Computed values

| Crystal | Symmetry | Method | Remark | Energy relative to the Cmmm structure [meV/atom] |
|---|---|---|---|---|
| FeRu | Pm3̄m, No. 221 | DFT (r2SCAN) | doubtful: it includes the strain energy of another functional's geometry | -73.50 |